DFT results

| formula | symmetry | system | method | remark | result |
|---|---|---|---|---|---|
| amorphous SiO2 with 4.1×10¹⁴ OH/cm² | - | reaction O-H* + MoCl5 → O-MoCl4* + HCl at a full inhibitor layer of (3-aminopropyl)triethoxysilane (bound by APTES + H* → SiC7H18NO2* + C2H6O; 1.4 per nm²), surface cell area 1.45 nm², p = 10 Pa | transition-state theory on r²SCAN+rVV10 | not checked against measurements; an unconfirmed saddle; one patch of a glass that a learned potential made; the slab has a lower form; with estimated vibrations | log10 of the forward prefactor in s⁻¹ at 400 °C, with the adsorbed state as the initial state 11.3; base-10 logarithm of the unimolecular rate constant from the adsorbed state in s⁻¹ at 400 °C 6.3 |
| hydroxylated monoclinic HfO2(001) with 7.6 μ-OH per nm², after adsorbing 5.7 HCl/nm² | - | removal of one surface atom as H2O(g), 1.05 nm² supercell | r²SCAN+rVV10 | not checked against measurements; a rebuilt layer, which a real surface needn't reach; an upper bound | lowest-energy removal cost among the sites examined, any ligands taken off the surface 1.17 eV |
| AlB2-type NbB2 | - | cell and coordinates from the r²SCAN meta-GGA | r²SCAN with spin–orbit coupling + Boltzmann transport with a constant mean free path | the same calculation in r2SCAN missed its lab check | apparent carrier concentration from the magnitude of the mean Hall coefficient at 295 K 5.12 ×10²² cm⁻³; Hall mobility at 295 K normalized to a 1 nm mean free path 2.01 cm²/Vs |
| amorphous Ga2O3 (a-Ga2O3) | - | Ga atom (bonded to 4 O; 3.59 Å from the defect) at an O vacancy (charge 0; the missing O was bonded to 3 Ga; nearest metals Ga at 1.4 Å, Ga at 1.5 Å, Ga at 2.3 Å, Ga at 3.2 Å and Ga at 3.6 Å) | DFT (r2SCAN) | such values missed their lab check; a learned potential made the glass | quadrupole interaction constant C_Q of the ⁷¹Ga nucleus -13.3 MHz; η_Q 0.66 |
| the aqueous equilibrium [Ni(H2O)6]²⁺ + F⁻ ⇌ [NiF(H2O)5]⁺ + H2O | - | - | ωB97M-V/C-PCM//B3LYP-D4 with no outer waters | the same calculation in ωB97M-V/SMD missed its lab check | binding constant expressed as log10 K at 25 °C 15.5 |
| conversion of surface-bound cyclo[CH(O)CHCHCHCHCHCHCH] to cyclo[C(O)CHCHCHCHCHCHCH] by O adatoms, with OH* as co-product, on Cu(111) | - | - | harmonic transition-state theory on r²SCAN+rVV10//rev-vdW-DF2 | the same calculation in rev-vdW-DF2 missed its lab check on barriers | log10 of the forward rate constant in s⁻¹ at 200 °C, per site at unit coverages 0.4; log10 of the forward rate constant in s⁻¹ at 300 °C, per site at unit coverages 2.7; log10 of the forward rate constant in s⁻¹ at 400 °C, per site at unit coverages 4.3; log10 of the reverse rate coefficient in s⁻¹ per surface site at 300 °C, for unit coverages of the reacting species -8.6 |
| H at an interstitial site in amorphous Ga-Zn oxide (Ga:Zn = 5:1 at. ratio) | - | sample #6 (174 atoms), Fermi level at the CBM, relative to ½H2 | HISS | a learned potential made the glass; not checked against measurements; includes a lasting rearrangement of the glass | minimum formation energy across sites in the -1 charge state (O–H configuration with two electrons trapped nearby) -0.31 eV |
| reaction ring-C6* → chain-C6* on Ru/Si-terminated CsCl-type RuSi(110) | - | chain-C6: a chain of bare carbon atoms, ring-C6: a ring of bare carbon atoms | rev-vdW-DF2 | not checked against measurements; the surface itself rearranges | ΔE_r (each adsorbed species calculated separately) 0.13 eV |
| rhombohedral ZnInGaO4 | R3m | indium-site scandium, ordered model, q = 0, defect density 1e20 cm⁻³, orientational average | r²SCAN + T-matrix and Boltzmann transport | this method missed its lab check; the real, disordered material conducts heat much less well | thermal conductivity (lattice part, 200 K) 40.0 W/(m·K); thermal conductivity (lattice part, 400 K) 16.5 W/(m·K); thermal conductivity (lattice part, 600 K) 10.5 W/(m·K) |
| the gas-phase reaction InMe2(SiH3) → InMe(SiH3) + Me | - | - | a collision-limit estimate on PBE0-D3(BJ) | not checked against measurements | log10 of the upper-bound first-order rate constant (s⁻¹) in the high-pressure limit at 200 °C -10.5; log10 of the upper-bound first-order rate constant (s⁻¹) in the high-pressure limit at 300 °C -5.6; log10 of the upper-bound first-order rate constant (s⁻¹) in the high-pressure limit at 400 °C -2.2 |
| 2-atom Pd cluster on CH3-covered Si(111) with full coverage of one CH3 on each top-layer Si atom | - | energetically preferred flat adsorption geometry | r²SCAN+rVV10 | a lower flat form between the capping groups may have been missed; a lower structure may have been missed | d_min(Pd-Pd) in the cluster 2.60 Å; shortest bond length to surface H 1.82 Å; Q_Bader of the cluster 0.00 e; net spin magnetization of the cluster by Hirshfeld partitioning 0.0 μ_B; E_adh, frozen free-cluster reference (positive = bound) 1.38 eV |
| P at the Mo(110)/TiN(111) coincidence interface with Ti-terminated TiN | - | one solute atom per 0.98 nm², with TiN strained 0.2% and -2.7% to fit a 14:13 surface-cell match at 0.8° rotation | RPBE | the same calculation in r2SCAN missed its lab check; an idealized interface, with no sites tried inside the TiN | free-surface minus interface segregation energy per solute atom (Rice-Wang, negative = embrittling), with the solute on the TiN fracture surface -1.40 eV |
| borosilicate glass with an atomic ratio B:Si = 4:15 (modeled as Si30B8O72) | - | reaction B-O + NH3 → B-NH2 + H-O of one molecule with one B-O bond, at a representative 1.36 Å B–O bond, attacked B coordinated by 3 O, leaving O by 1 B and 1 Si, B–O–Si angle 143° | rev-vdW-DF2 on r²SCAN+rVV10 geometries | barely checked against measurements; the glass is a bond-switching model; probably about 0.2 eV too low, to judge by coupled cluster on molecules | transition state energy E_TS (referenced to the free gas and pristine glass) 0.69 eV; barrier to reaction from the molecule's energetically most favourable state beside the bond 1.55 eV |
| clean TiN(100) surface | - | reaction Ru(C6H6)(chd) → Ru(chd)* + C6H6* (Ru(C6H6)(chd) = (benzene)(1,3-cyclohexadiene)ruthenium) at a full inhibitor layer of bis(dimethylamino)dimethylsilane (bound by SiMe2(NMe2)2 → SiC4H12N* + C2H6N*; 1.1 per nm²), surface cell area 1.78 nm² | rev-vdW-DF2//r²SCAN+rVV10 | not checked against measurements; an unconfirmed saddle | E_TS relative to the separated reactants 1.23 eV; shift of the transition-state energy by the inhibitor, inhibited less uninhibited surface, each at its best site 1.92 eV |
| Mo(110) surface reaction step Al(CH3)3F(s) + MoF4(s) → Al(CH3)2F(s) + Mo(CH3)F4(s), with (s) denoting an adsorbed surface species | - | - | rev-vdW-DF2 | this method puts whole depositions too far uphill; a pose with a barely broken bond is lower | ΔE_r (each adsorbed species calculated separately) -0.21 eV |
| bixbyite In2O3 | Ia-3 | fluorine interstitial next to oxygen-site nitrogen, charge -1, spin 1/2, about C1 symmetry, nucleus: In with 5 O at 2.14 to 2.29 Å and 1 N at 2.18 Å, 2.18 Å from the atom with the most spin | PBEsol on HSE06 geometries | a lower, rearranged state exists | integrated spin magnetization in the atom's Voronoi volume -0.005 electrons |
| gaseous RhH(chd)⁻ | - | anion of: (1,3-cyclohexadiene)hydridorhodium | ωB97M-V//ωB97X-D3(BJ) | - | spin multiplicity of the ground state 2 |
| Ga2S3 monolayer (α-In2Se3 prototype) | - | at -4% biaxial strain, uniform polarization reversal at fixed lattice, starting with the fourfold metal below and sixfold above, s is the path length over all atoms | r²SCAN+rVV10 | not checked against measurements | energy relative to the start at s = 2.17 Å 111.3 meV per 5-atom cell |
| Ru(0001) (clean surface) | - | surface Ru atom (bonded to 9 Ru, and to Al of the adsorbate; level with the adsorbate-free surface's top heavy atom; one of 3 alike) beside reacted AlMe2Cl (split into CH3Al (on Ru), CH3 (on Ru) and Cl (on Ru)), surface concentration Γ = 0.99 nm⁻² | PBEsol ΔSCF on r²SCAN+rVV10 geometries | its lab check passed, but had no case like this; other products may be lower | Ru 3d5/2 core-level binding energy (CLBE, Fermi-level reference, aligned to one measured peak) 279.60 eV; ΔE_B(Ru 3d5/2) relative to the substrate line -0.39 eV |
| gas-phase dissociative ionization e⁻ + Ru(CO)3(NCMe) → Ru(CO)2(NCMe)⁺ + CO + 2 e⁻ | - | NCMe: acetonitrile | ωB97M-V//ωB97X-D3(BJ) | not checked against measurements; far from the other functionals | thermochemical onset at 0 K 7.66 eV |
| the transition state of the gas-phase reaction Mo(cyclo[CH2CHCHCHCHCHCH])(CO)2 + HOSiH2OSiH2OH → MoH(cyclo[CH2CHCHCHCHCHCH])(OSiH2OSiH2OH)(CO)2 | - | singlet path; second reactant: a molecular model of a pair of neighbouring silanols; surface modeled: silica | ωB97X-D3(BJ) | - | magnitude of the imaginary wavenumber 1170 cm⁻¹; q_Hirshfeld (first reactant fragment) 0.28 e |
| reaction Sn(OH)4(g) + e⁻ → Sn(OH)3(g) + OH⁺(g) + 2e⁻ | - | - | PBE0-D3(BJ)//ωB97X-D3(BJ) | not checked against measurements | thermochemical onset at 0 K 16.55 eV |
| interstitial F at the coincidence interface of Al3Sc(111) with Ta-terminated WC-type TaN(0001) | - | one solute atom per 0.87 nm², with TaN strained -1.6% and -1.6% to fit a 1:4 surface-cell match at 0° rotation | DFT (PBEsol) | not checked against measurements; an idealized interface, with no sites tried inside the TaN | ΔE_seg for the preferred segregation site, vs an interstitial site in bulk Al3Sc (<0 = bound) -0.24 eV |
| amorphous Al2O3 with 7.2 F atoms/nm² | - | surface Al atom (bonded to 2 F and 3 O; 1.6 Å below the adsorbate-free surface's top heavy atom; one of 2 alike) beside reacted BCl3 (split into BCl2 (on O) and Cl (on Al)), surface concentration Γ = 0.90 nm⁻² | PBEsol ΔSCF on r²SCAN+rVV10 geometries | its lab check passed, but had no case like this; one small patch, and a learned potential made the glass; the surface is metastable, as it has a lower form; its calibration, in a metal, may not carry over; other products may be lower | Al 2p3/2 XPS binding energy referred to the vacuum level of the surface before adsorption and calibrated to a single measured peak 81.64 eV |
| fluorinated m-ZrO2(-111) with 18.0 F/nm² | - | reaction Zr* + 4 F* + Ga(NMe2)3(g) → Zr vacancy + ZrF3(NMe2)(g) + GaF(NMe2)2(g) at a top Zr atom (originally bonded to already come out onto the surface, 6.4 Å from its site, and has 6 F), surface: rebuilt, cell area: 1.33 nm² | HSE06-D3(BJ)//r²SCAN+rVV10 | r2SCAN+rVV10 missed its lab check on which materials etch; the surface has many rebuilt forms, and lower ones may exist; the surface is metastable, as it has a lower form | overall reaction energy per atom removed 2.84 eV |
| orthorhombic NiSi | Pnma | slip by [010] on (101), interplanar spacing at the slip plane 1.36 Å, lattice parameters b < a < c | DFT (r2SCAN) | - | magnitude of the slip vector 3.345 Å |
| cubic BAs | F-43m | Al on B's site at the coherent twin boundary on (111), rotation twin, q = 0 | r²SCAN (VASP) | - | relaxation volume far from the fault 16.8 Å^3 |
| gas-phase dissociation SnMe(NMe2)2⁺ → SnMe(NMe2)⁺ + NMe2 | - | - | ωB97M-V//ωB97X-D3(BJ) | not checked against measurements | dissociation energy (T = 0 K) 2.45 eV |
| wurtzite AlN | - | nitrogen monovacancy next to an aluminum monovacancy, most stable geometry for each charge state | hybrid DFT (HSE06) | not checked against measurements | lowest principal value of the defect elastic dipole, q = -2, Fermi energy at the valence-band maximum (expansion positive) -12.4 eV; second-largest principal value of the elastic dipole tensor P_ij at q = -2 with the Fermi level at the valence band edge (positive sign for expansion) 9.6 eV; largest principal value of the elastic dipole tensor in charge state -2 with the Fermi level at the VBM (positive for lattice expansion) 12.7 eV |
| interstitial Rh in a-SiN:H with 20 at.% H | - | net charge 0, mean of the cells | r²SCAN+rVV10 on r²SCAN geometries | not checked against measurements; the glass is a bond-switching model; the guest binds to a flaw of the glass in some cells | ΔE‡ for 10 Å migration from the lowest-energy site 2.32 eV |
| an O vacancy with added H near the interface of amorphous HfO2 on amorphous InGaZn4O7 | - | 5.4 Å into the amorphous HfO2 from interface 1 | HISS | one site in one model; one charge is only metastable; the passivant doesn't stay bonded at the defect; the defect moves or rebonds away from this site; the same calculation in HSE06 missed its lab check | Fermi level above the amorphous InGaZn4O7 VBM at which charge states +3 and +1 have equal formation energy 4.49 eV |
| unimolecular gas-phase decomposition of the rearranged InHF2 monocation to InF2 + H⁺ | - | - | ωB97M-V//ωB97X-D3(BJ) | not checked against measurements | dissociation energy (T = 0 K) 7.47 eV |